Computed values

Task: estimate the MS2 result for CsPbI2Br (P4/mmm).
Answer: calculated band gap 1.32 eV